orthorhombic Sr2BiGaS5 (space group Pnma, no. 62), (011) face by r²SCAN+rVV10 → valence band maximum below the vacuum level 5.2 eV
orthorhombic AlNbReO6 (space group Cmmm, no. 65), (100) face by r²SCAN → valence band maximum below the vacuum level 5.4 eV
high-temperature monoclinic BiPO4, (010) face by r²SCAN+rVV10 → valence band maximum below the vacuum level 7.5 eV
chalcopyrite MgSiAs2, (110) face by r²SCAN+rVV10 → valence band maximum below the vacuum level 5.5 eV
NdAlO3 (space group R-3c), (10-14) surface by r²SCAN (remark: 4f levels left out) → valence band maximum below the vacuum level 6.6 eV
tetragonal ScHfVSiO8 (space group I-4m2, no. 119), (100) face by r²SCAN → valence band maximum below the vacuum level 7.5 eV
monoclinic Ca5Sc2O8 (space group C2/m, no. 12), (221) face by r²SCAN → valence band maximum below the vacuum level 4.6 eV
monoclinic Ca4ScGaAl2O10 (space group P2_1/c, no. 14), (010) face by r²SCAN → valence band maximum below the vacuum level 6.1 eV